Calculated properties

[Boltzmann equation in PET-MAD, on a structure that the potential relaxed and DFT didn't, with Si's mass set to 74] kesterite Ag2ZnSiSe4, temperature: 300, grain: 20, mass of: Si, mass: 74.0: coherence fraction κ_C/κ_L at 300 K (MLIP, BTE, one element's mass changed) = 25.07 %, MLP-BTE ratio of four-phonon to total scattering for heat-conducting modes at T = 300 K, with the mass of one atomic species altered = 27.3 %, mean free path above which phonons carry half of the heat at 300 K (Boltzmann transport equation, machine-learned potential, altered mass for one element) = 4.1 nm, a-axis lattice thermal conductivity at 300 K (BTE, machine-learned potential, atomic mass of one element modified) = 0.60 W/m·K, lattice thermal conductivity along the b axis at 300 K from the Boltzmann transport equation using a machine-learning potential with the atomic mass of one element changed = 0.60 W/m·K, lattice thermal conductivity along the c axis at 300 K (BTE, machine-learning potential) with the atomic mass of one element changed = 0.49 W/m·K
[Boltzmann equation in PET-MAD, on a structure that the potential relaxed and DFT didn't, with Sr's mass set to 40.1] Sr3Ga2Ge4O14 (C2), temperature: 300, mass of: Sr, mass: 40.1: coherence fraction κ_C/κ_L at 300 K (MLIP, BTE, one element's mass changed) = 28.36 %, MLP-BTE ratio of four-phonon to total scattering for heat-conducting modes at T = 300 K, with the mass of one atomic species altered = 9.8 %, mean free path above which phonons carry half of the heat at 300 K (Boltzmann transport equation, machine-learned potential, altered mass for one element) = 7.0 nm, a-axis lattice thermal conductivity at 300 K (BTE, machine-learned potential, atomic mass of one element modified) = 2.21 W/m·K, lattice thermal conductivity along the b axis at 300 K from the Boltzmann transport equation using a machine-learning potential with the atomic mass of one element changed = 1.40 W/m·K, lattice thermal conductivity along the c axis at 300 K (BTE, machine-learning potential) with the atomic mass of one element changed = 2.53 W/m·K